First-principles data

Compound; Space group; Functional; Result
cubic perovskite barium zirconium oxide; -; LDA; bulk modulus 175 GPa
GaAlPBi; Pmm2; PBEsol; "density 5.488 g/cm³; mean distance to the nearest neighbour 2.491 Å; lattice constant a 4.146 Å; lattice constant b 4.148 Å; lattice constant c 5.924 Å; mean distance from the Bi site to its 4 nearest neighbours 2.673 Å"